Calculated properties

We ran DFT-r2SCAN on TaRuIrGa (I-4m2) and found that its bare intraband plasma frequency ħω_p is 4.90 eV, its minimum unscreened plasma energy over polarizations is 1.98 eV, its first (lowest) plasmon energy is 22.69 eV, its solar absorptance α_s (opaque) is 46 %, its daylight transmittance of a 10 nm film is 19 % and its width of the hyperbolic frequency range is 1.05 eV.